DFT results

We ran r2SCAN meta-GGA on Ru2 Sc2 Zr3 (No. 12) and found that its plasma frequency is 2.69 eV, its rms Fermi velocity is 2.42 ×10⁵ m/s, its resistivity times mean free path is 17.6 ×10⁻¹⁶ Ω m², its lowest plasma frequency is 1.96 eV, its highest plasma frequency is 3.04 eV and its resistivity times mean free path along best axis is 13.7 ×10⁻¹⁶ Ω m².
We ran r2SCAN meta-GGA on Mg1 Rh5 Zr6 (No. 71) and found that its states at the Fermi level per eV per atom of its element (Zr 4d) is 0.73 and its states at the Fermi level per eV per atom of its element (Rh 4d) is 0.42.
When C₃₀H₂₈N₂O₄S₄ (No. 2) is calculated with r²SCAN+rVV10, the calculated band gap is 1.27 eV.
When C₂₂H₃₂N₆O₆ (No. 2) is calculated with r²SCAN+rVV10, the nearest neighbours (H–N) is 1.02 Å, the nearest neighbours (H–O) is 1.04 Å, the nearest neighbours (C–H) is 1.08 Å, the nearest neighbours (C–O) is 1.23 Å, the nearest neighbours (C–N) is 1.33 Å and the nearest neighbours (C–C) is 1.39 Å.
When Ag5 Al3 Mg2 (No. 12) is calculated with r2SCAN meta-GGA, the elastic constant (C11) is 133 GPa, the elastic constant (C12) is 40.7 GPa, the elastic constant (C13) is 70.4 GPa, the elastic constant (C22) is 152 GPa, the elastic constant (C23) is 77.5 GPa and the elastic constant (C33) is 97.6 GPa.
We ran r²SCAN+rVV10 on I2 Si1 Tm2 (No. 166) and found that its electron mass (in the ab plane) is 0.21 m_e and its electron mass (along c) is 6.8 m_e.
When MnCu4Zn (P4/mmm) is calculated with r2SCAN meta-GGA, the plasma frequency is 5.94 eV, the rms Fermi velocity is 7.74 ×10⁵ m/s, the resistivity times mean free path is 11.3 ×10⁻¹⁶ Ω m², the lowest plasma frequency is 2.98 eV, the highest plasma frequency is 6.96 eV and the resistivity times mean free path along best axis is 8.41 ×10⁻¹⁶ Ω m².
We ran r2SCAN meta-GGA on SrMn4Sb12 (Im-3) and found that its states at the Fermi level per eV per atom of its element (Sr 4d) is 0.33, its states at the Fermi level per eV per atom of its element (Mn 3d) is 0.53, its states at the Fermi level per eV per atom of its element (Sb 5s) is 0.039 and its states at the Fermi level per eV per atom of its element (Sb 5p) is 0.31.
When ZrS2Br2 (P-1) is calculated with r²SCAN+rVV10, the volume is 26.3 Å³ per atom.
When ScIrGa4 (Cmcm) is calculated with r2SCAN meta-GGA, the mean Bader basin volume (Sc) is 12.0 Å³, the mean Bader basin volume (Ir) is 22.7 Å³ and the mean Bader basin volume (Ga) is 16.8 Å³.
We ran r²SCAN+rVV10 on UTe2Cl2 (C2/m) and found that its field gradient Vzz (Cl) is 4.32 ×10²¹ V/m², its field gradient's asymmetry (Cl) is 0.92, its quadrupole coupling size (Cl) is 8.53 MHz and its highest NQR line (Cl) is 4.84 MHz.
When Br5 Cs1 K2 Mn1 (No. 140) is calculated with r²SCAN+U+rVV10, the nearest neighbours (Mn–Br) is 2.49 Å, the nearest neighbours (K–Br) is 3.24 Å and the nearest neighbours (Cs–Br) is 3.76 Å.
We ran r²SCAN+rVV10 on C₇H₇BrN₂O (No. 2) and found that its energy above hull is 216 meV/atom, its cohesive energy is 4.89 eV/atom and its density is 1.93 g/cm³.
When MgHf2Zr3N6 (C2/m) is calculated with r2SCAN meta-GGA, the interband ε2 (0.5 eV) is 4.0, the interband ε2 (0.75 eV) is 20, the interband ε2 (1 eV) is 39, the interband ε2 (1.25 eV) is 30, the interband ε2 (1.5 eV) is 12 and the interband ε2 (2 eV) is 3.4.
When Ca2 Cu3 Ni1 Sb4 (No. 115) is calculated with r2SCAN meta-GGA, the unscreened plasma energy of free electrons is 4.23 eV, the least unscreened plasma energy over polarisations is 3.28 eV, the lowest plasmon is 14.15 eV, the sunlight absorbed by an opaque piece is 43 %, the daylight through a 10 nm film is 31 % and the width of hyperbolic range is 0.30 eV.
We ran r2SCAN meta-GGA on ScWCr4 (F-43m) and found that its mean Bader basin volume (Sc) is 9.6 Å³, its mean Bader basin volume (W) is 20.1 Å³ and its mean Bader basin volume (Cr) is 13.0 Å³.
We ran r²SCAN+rVV10 on LaMg2Sb2 (P-3m1) and found that its nearest neighbours (Mg–Sb) is 2.82 Å and its nearest neighbours (La–Sb) is 3.32 Å.
We ran r²SCAN + SOC on Al3 Mn1 Nb2 (No. 194) and found that its magnetic anisotropy constant is -1.52 MJ/m³ and its magnetic anisotropy energy is -0.89 meV per magnetic atom.
When Br1 Ni1 Se2 (No. 12) is calculated with r²SCAN+rVV10, the colour CIELAB (L*) is 73, the colour CIELAB (a*) is 2, the colour CIELAB (b*) is 4 and the colour CIELAB (C*) is 5.
When Hg1 O8 Tc2 (No. 164) is calculated with r²SCAN+rVV10 shifted to the HSE06 gap, the refractive index at long wavelengths is 2.17, the electronic permittivity is 4.73, the refractive index at 589 nm is 2.26, the birefringence at long wavelengths is 0.053, the birefringence at 589 nm is 0.060 and the Abbe number is 20.
When Cr4 Se8 U1 (No. 166) is calculated with r2SCAN meta-GGA, the mean Bader basin volume (Cr) is 10.7 Å³, the mean Bader basin volume (U) is 21.0 Å³ and the mean Bader basin volume (Se) is 29.8 Å³.
We ran r²SCAN+U on Cd1 Co2 F8 Mg1 (No. 65) and found that its volume is 12.3 Å³ per atom.
We ran r2SCAN meta-GGA on Sc2Hf4Ga3N3 (C2/c) and found that its electrons per atom (filled shells, Sc 3d) is 1.7, its band centre from the Fermi level (filled shells, Sc 3d) is -2.54 eV, its electrons per atom (filled shells, Hf 5d) is 2.7, its band centre from the Fermi level (filled shells, Hf 5d) is -3.09 eV, its electrons per atom (filled shells, Ga 4s) is 1.2 and its band centre from the Fermi level (filled shells, Ga 4s) is -6.24 eV.
We ran r2SCAN meta-GGA on Ge4 Ni15 Sc1 (No. 123) and found that its plasma frequency is 2.11 eV, its rms Fermi velocity is 1.80 ×10⁵ m/s, its resistivity times mean free path is 23.2 ×10⁻¹⁶ Ω m², its lowest plasma frequency is 1.59 eV, its highest plasma frequency is 2.33 eV and its resistivity times mean free path along best axis is 19.2 ×10⁻¹⁶ Ω m².
When Br2 Ca1 H2 O2 Sr1 (No. 156) is calculated with r2SCAN meta-GGA, the formation energy is -2.18 eV per atom.
We ran r2SCAN meta-GGA on Ti5Nb3 (Pmm2) and found that its log moment slope with log volume is 2.80 and its hydrostatic bulk modulus is 120 GPa.
When the 155Gd Mössbauer spectrum of C1 Co1 Gd1 (No. 131) is calculated with r2SCAN meta-GGA, the isomer shift against a source in SmPd3 (Gd) is 0.38 mm/s, the quadrupole coupling (Gd) is -5.43 mm/s, the field gradient Vzz (Gd) is -12.3 ×10²¹ V/m² and the field gradient's asymmetry (Gd) is 0.00.
We ran r2SCAN meta-GGA on Mg4Sn2Bi (P21/m) and found that its mean Bader charge (Mg) is 1.40 e, its mean Bader charge (Sn) is -2.12 e and its mean Bader charge (Bi) is -1.36 e.
We ran r2SCAN meta-GGA on La2 Rh1 Zn6 (No. 164) and found that its electrons per atom (filled shells, Zn 3d) is 10 and its band centre from the Fermi level (filled shells, Zn 3d) is -7.30 eV.
When Br1 Eu1 H1 S1 (No. 186) is calculated with r²SCAN+rVV10, the energy above hull is 76 meV/atom, the cohesive energy is 3.82 eV/atom and the density is 4.26 g/cm³.
When Al2 Br8 Cs1 Rb1 (No. 148) is calculated with r²SCAN+rVV10, the electron effective mass is 0.39 electron masses.
We ran r2SCAN meta-GGA on Rb3H6TeO6Cl3 (R-3c) and found that its gap slope with pressure is 55.8 meV/GPa, its calculated gap slope with log volume is -0.96 eV and its hydrostatic bulk modulus is 17.2 GPa.